LDA run on lanthanum yttrium oxide (P3m1) finished: theoretical energy band gap = 4.00 eV
PBEsol run on AlGa₂InAs₄ (Cm) finished: theoretical energy band gap = 0.34 eV